First-principles data

DFT (PBE) gives Pb2Sn2PdFe in C2, #5 (remark: doubtful: it includes the strain energy of another functional's geometry) a ΔE_mix vs. I422 FePdPb4 and I422 FePdSn4 of 21.83 meV/atom.